First-principles data

- amorphous Si3N4 film surface with NH2 and NH site densities of 4.3 and 4.3 nm⁻², respectively, reaction N-H* + Ge2H6 → N-GeH2(GeH3)* + H2, 1.16 nm² surface unit cell, gas-phase pressure of 10 Pa: transition-state theory on r²SCAN+rVV10 (remark: this method missed its lab check on sticking probabilities; its edge-sharing tetrahedra may be unusually reactive; one patch of a glass that a learned potential made; the slab has a lower form; with estimated vibrations) log10 of net reaction events per site per second at 150 °C, disregarding competing reactions -16.3, log10 of net reaction events per site per second at 250 °C, disregarding competing reactions -13.0, log10 of net reaction events per site per second at 350 °C, disregarding competing reactions -10.8, log10 of net reaction events per site per second at 450 °C, disregarding competing reactions -9.1
- amorphous SiO2 with 4.1 OH per nm², reaction [C2H5O]* + MoOCl4 → Cl* + [C2H5O]MoOCl3 at a full inhibitor layer of ethanol (bound by EtOH + OH* → C2H5O* + H2O; 3.4 per nm²), less one molecule per cell,, 1.45 nm² cell, gas at 10 Pa: transition-state theory on rev-vdW-DF2//r²SCAN+rVV10 (remark: not checked against measurements; one patch of a glass that a learned potential made; the slab has a lower form; with estimated vibrations) log10 of net reaction events per site per second at 250 °C, disregarding competing reactions -5.9, log10 of net reaction events per site per second at 400 °C, disregarding competing reactions -4.9, log10 of net reaction events per site per second at 550 °C, disregarding competing reactions -4.2